Compound  Symmetry  System  Method  Remark  Result  experimental value
Mg3In2GeO8  #8  in the Cd3In2GeO8 lattice  HSE06@PBE  -  computed energy band gap 2.69 eV  -
ZrTiGe2  R-3m  -  rev-vdW-DF2  -  cell volume per atom 19.0 Å³ per atom  -
LuAlS3  #12  -  MACE-MPA-0 (machine-learned potential)  without LO-TO splitting  ω_max(Γ) 437 cm-1  -
hexagonal CdSe  -  -  hybrid DFT (HSE06)  -  computed energy band gap 1.62 eV  band gap 1.75 eV (wurtzite, 298 K)
Hf3ZrSe7Te  -  two-dimensional structure  DFT-PBEsol  doubtful  average DOS within approximately ±0.2 eV of the Fermi level 0.114 states/eV per atom  -
ordered IrGe0.25Si0.75  #146  -  DFT (LDA)  -  cell volume per atom 13.4 Å³ per atom  -
Ge3Si7  Cm  -  DFT (r2SCAN)  -  electron effective mass m* 0.26 m₀  -
Cu2InGaSe4  I-4  +3% biaxial strain in the (100) plane  DFT-PBE  -  E_strained − E_unstrained 7.796 meV/atom; mean in-plane normal stress in the tension-positive convention 1.653 GPa  -
ScCu2GaO4  #164  P = 3 GPa  DFT-PBEsol  -  static dielectric constant ε0 11.7  -
W5Ir  Cmmm  at 7.5 GPa  DFT-PBEsol  -  unit-cell parameter a 3.234 Å; lattice parameter c 4.360 Å; theoretical density 20.22 g/cm^3; average distance from each atom to its closest neighbor 2.659 Å; average Ir-site bond length (14 nearest neighbors) 2.881 Å  -
NbOI2  #5  -  DFT (LDA)  doubtful  computed minimum vertical band gap 0.514 eV  -
CuCrV2O8  #12  -  PBE+U  -  magnetic moment 0.08 μ_B/atom  -
SnGeSiN4  #6  (100) plane strained biaxially by -3.6%, remaining dimensions unchanged  DFT-PBE  -  electron effective mass m* 0.36 m₀  -
Rb2Sn2O5  #123  uniaxial strain ∥ [100]: -2.4%  SevenNet-0 (machine-learned potential)  -  cell volume per atom 16.9 Å³ per atom  -
Co3NiGeSi3  #146  [11-20]–[1-100] shear strain: +1.5%  DFT-PBEsol  -  average DOS within approximately ±0.2 eV of the Fermi level 0.392 states/eV per atom; E_strained − E_unstrained 0.852 meV/atom; shear component of the stress tensor 1.642 GPa  -
ZrCr2N3  P-3m1  -  DFT-PBEsol  -  computed energy band gap 0.00 eV  -
LaYCO  #160  -  DFT (r2SCAN)  -  computed minimum vertical band gap 0.196 eV  -
HfNbP2  #187  uniaxial strain ∥ [1-100]: -0.75%  DFT-PBE  -  computed energy band gap 0.00 eV  -
MnCo7  #123  (001) plane strained biaxially by -1.2%  DFT-PBEsol  -  cell volume per atom 10.3 Å³ per atom  -
IrPtO4  #47  (001) plane strained biaxially by -0.5%  DFT-PBE  -  longest center-to-vertex distance in the Pt coordination polyhedron 2.022 Å; relative change in the (001) interplanar spacing 0.285 %  -
PbZnBiCl  P-6m2  +1% biaxial strain in the (0001) plane  rev-vdW-DF2  -  average DOS within approximately ±0.2 eV of the Fermi level 0.274 states/eV per atom; mean in-plane normal stress in the tension-positive convention 0.778 GPa  -
NbWGeSi3  Amm2  +2.4% biaxial strain in the (100) plane  DFT-PBEsol  -  average DOS within approximately ±0.2 eV of the Fermi level 0.279 states/eV per atom; E_strained − E_unstrained 24.63 meV/atom; mean in-plane normal stress in the tension-positive convention 10.91 GPa  -
MnFePtNi  #47  -  DFT-PBE  -  magnetic moment 1.80 μ_B/atom  -
Ti2V6C5  R-3m  -  DFT-PBE  -  cell volume per atom 10.9 Å³ per atom  -
PbCdSTe  #123  P = 2 GPa  DFT-PBE  -  unit-cell parameter a 4.350 Å; lattice parameter c 5.812 Å; theoretical density 7.235 g/cm^3; average distance from each atom to its closest neighbor 2.906 Å; d_min(Cd–first shell) 2.906 Å; longest center-to-vertex distance in the Cd coordination polyhedron 3.076 Å  -
Cu2NiSn  F-43m  -  DFT-PBE  -  average DOS within approximately ±0.2 eV of the Fermi level 0.392 states/eV per atom; average vF 8.330 10⁵ m/s  -
Co3Cu2  #12  (100) plane strained biaxially by +0.8%  MACE-MPA-0 (machine-learned potential)  -  E_strained − E_unstrained 0.990 meV/atom; mean in-plane normal stress in the tension-positive convention 1.713 GPa  -
IrPtNi2Si4  Pm  -  DFT-PBEsol  -  cell volume per atom 13.3 Å³ per atom  -
BaCd2PAs  #99  in the BaCa2PAs lattice  DFT-PBE  doubtful  second-order elastic constant C44 6.36 GPa; isotropic Poisson ratio (VRH) 0.226; polycrystalline P-wave velocity 2.323 km s⁻¹; transverse acoustic velocity vT in polycrystalline form 1.382 km s⁻¹; elastic-constant Debye temperature TD 137.0 K  -
CuIr3Ni2  #156  -  DFT-PBEsol  -  average DOS within approximately ±0.2 eV of the Fermi level 1.346 states/eV per atom; spin polarization P close to the Fermi level -13.47 %; maximum atom-resolved spin moment 0.648 Bohr magnetons  -
CuAg2AuSn2  #164  -  DFT (LDA)  doubtful: it includes the strain energy of another functional's geometry  ΔEf 0.14 eV atom⁻¹  -
Li2TaNbO6  #83  -  DFT (LDA)  -  hole effective mass mh* harmonically averaged over directions 1.743 m₀  -